First-principles data

According to BEEF-vdW on rescaled rev-vdW-DF2 geometries, one iodine atom incorporated substitutionally on the titanium sublattice 4.2 Å beneath the C49-TiSi2(021) surface terminated by silicon (axes a < c < b) (remark: the same calculation in rev-vdW-DF2 missed its lab check on pure metals; the real surface would probably be partly covered by its own adatoms; reference state: a host atom moved far off its site; reference state: metastable, as a structure with a displaced host atom lies over 1 eV lower) has a solute segregation energy (zero at the corresponding site 4.5 Å deep, negative where this site is more stable) of 0.90 eV. According to r2SCAN+rVV10//PBE0-D3(BJ), the gas-phase reaction Rh(Me-amd)(CO)2 → Rh(Me-amd)(CO) + CO (Me-amd: N,N'-dimethylacetamidinate) (remark: not checked against measurements) has a reaction enthalpy at 298 K of 244.0 kJ/mol. According to PBEsol ΔSCF on r2SCAN geometries, P on N's site next to interstitial Ga in wurtzite GaN [P63mc] (charge +1, atom: Ga with 2 N at 1.90 to 2.18 Å, 4 Ga at 2.24 to 2.62 Å and 1 P at 2.32 Å, part of the defect) (remark: such values missed their lab check, which had only other elements) has a Ga 2p core-electron binding energy shift (ΔCEBE) relative to the pristine lattice of 0.41 eV. According to rev-vdW-DF2, C2H5 adsorbed on Co(0001) has a sum of net atomic Bader charges over the adsorbate of -0.31 e, an adsorbate-induced work function change, one adsorbate per 0.85 nm² of -0.79 eV and a highest harmonic vibrational frequency of the adsorbate of 3025 1/cm. According to HSE06 on r2SCAN geometries, Sn-doped InGaZnO4 (R3m, 25% of In sites substituted, 3.1×10²¹ cm⁻³) (Ga and Zn ordered into separate layers, periodic impurities in the neutral charge state, lattice vectors from r2SCAN before doping, SOC off) (remark: not checked against measurements) has an E_F relative to the CB edge (undoped host, rigid bands, equal number of added electrons) of 2.006 eV and a Fermi-level density of states N(E_F) for the same number of electrons in rigid host bands of 3.2e+21 per eV per cm³. At the harmonic transition-state theory on r2SCAN+rVV10//rev-vdW-DF2 level, the reaction Si3H8* → SiH3SiH2SiH2* + H* on Si-terminated CoSi2(111) (remark: the same calculation in rev-vdW-DF2 missed its lab check on barriers; an adsorbed state has a lower form, perhaps behind a barrier; the saddle is mainly another motion than the bond's breaking) shows a log₁₀ of the forward rate constant k_f (s⁻¹) at 200 °C of 10.5, a log₁₀ of the forward rate constant k_f (s⁻¹) at 300 °C of 10.9 and a log₁₀ of the forward rate constant k_f (s⁻¹) at 400 °C of 11.1. At the HSE06 + transition-state theory with a kT/h prefactor level, an O vacancy near the interface of SiO2 on the polar faces of Al0.25Ga0.75N (1.0 Å into the amorphous SiO2 from interface 1, the metal face, (0001), of Al0.25Ga0.75N against SiO2, total charge 0, reaction: the O vacancy + H2 → 2 H on its cations) (remark: one path at one site in one model; not checked against measurements) shows a log10 k_r (s⁻¹, ZPE-corrected, T = 125 °C) of -3.5 and a log10 k_r (s⁻¹, ZPE-corrected, T = 400 °C) of 3.4. According to r²SCAN, an O atom (bonded to 3 In and 1 Zn at 2.08 to 2.25 Å) in In-Zn-O in the amorphous phase (In:Zn at. ratio 1:1) (sample 2, generated by quenching, no defect introduced) (remark: such values missed their lab check; a learned potential made the glass) has a C_Q (e²qQ/h) of ¹⁷O of -2.89 MHz and an EFG asymmetry parameter η of 0.67. According to ωB97M-V/SMD//B3LYP-D4, Si–N bond cleavage by F⁻ in the silicon nitride cluster model Si(NH2)F2-NHSiH3 in aqueous solution (3 additional explicit water molecules, 1 M etchant, associative mechanism) (remark: this method missed its lab check) has a Gibbs energy of the seventh transition state relative to the separated reactants (Si-N breaks, 25 °C) of 14.5 kJ/mol and a relative Gibbs energy of the post-reaction complex (25 °C, separated reactants as zero) of -53.0 kJ/mol. At the PBE0-D3(BJ)//ωB97X-D3(BJ) level, gaseous PbOF⁺ (singlet, cation of: fluorooxolead) (remark: a ground state's spin is unsure) shows a triplet energy relative to the singlet (without ZPE) of -0.03 eV. According to PBEsol, a single Ru adatom on Ru(0001) with a 3:1 Ru:Pb mixed surface layer (remark: the adatom is metastable, as it's lower once it enters or rearranges the surface; the added element's arrangement is assumed) has a place-exchange energy with a surface atom of -2.477 eV. At the r2SCAN ΔSCF on r2SCAN+rVV10 geometries level, an N atom (in C6H17HfN2O; bonded to 2 C and Hf; one of 2 alike) of the adsorbed product of the step O-Hf(NEtMe)3* + H2O → O-Hf(NEtMe)2(OH)* + HNEtMe (earlier: Hf(NEtMe)4 binds at O-H and loses NEtMe as HNEtMe) on (001)-oriented monoclinic HfO2 after surface hydroxylation (7.6 × 10¹⁴ OH/cm² in bridging sites) (surface concentration Γ = 0.95 nm⁻²) (remark: not checked against measurements; the product may have lower forms) shows a ΔBE(N 1s) relative to N bonded to 2 C and 1 Hf in Hf(NEtMe)4(g) of -0.50 eV, an initial-state contribution to the N 1s core-level shift relative to N bonded to 2 C and Hf in gas-phase Hf(NEtMe)4 of 0.28 eV and a final-state contribution to the N 1s core-level shift relative to N bonded to 2 C and Hf in gas-phase Hf(NEtMe)4 of -0.78 eV. According to r2SCAN+rVV10, atomic O adsorbed on hydroxylated α-Al2O3(0001), with 15.3 bridging OH per nm² (at an adsorbate coverage of 0.73 per square nanometre) has a deformation energy of the surface of 0.48 eV, an interaction term of the adsorption energy, with adsorbate and surface in their deformed geometries of -1.64 eV, a nonlocal dispersion contribution to the adsorption energy of -0.10 eV, a ΔZPVE upon adsorption of 0.07 eV and a highest harmonic wavenumber of the adsorbate of 952 1/cm. According to RPBE//rev-vdW-DF2, *MoF6 → *MoF5 + *F on Mo(110) predosed with fluorine to 10.7 atoms nm⁻² (cell cross-section 1.12 nm^2) (remark: the layer has a lower arrangement that the search missed; the layer rearranges into a higher form than its reference, and a lower one may exist; any barrier to entering the layer is left out; DFT didn't follow the whole path) has a transition-state energy relative to the gas-phase reactant of -0.08 eV. According to PBEsol, a single Rh adatom on Rh(111) with a 3:1 Rh:Pd mixed surface layer (remark: functionals disagree on its spin; the added element's arrangement is assumed) has a shortest adatom–Rh bond length at the global-minimum site of 2.44 Å, an adsorption height at the most stable site, measured from the clean surface's topmost atom of 1.73 Å, a net Bader charge at the lowest-energy adsorption site of 0.02 e and an absolute Hirshfeld spin moment of the adatom at its most stable site of 0.00 μ_B. According to RPBE ΔSCF on r2SCAN+rVV10 geometries, a Cl atom (bonded to H, and to Ir of the surface; donating an H bond to O) of intact adsorbed HCl on Ir(111)-(2×2) with 0.25 ML of O in fcc sites (surface concentration Γ = 0.98 nm⁻²) (remark: at best metastable, as a reacted form is lower) has a Cl 2p3/2 BE (vs. E_F, one-point calibration to experiment) of 200.20 eV.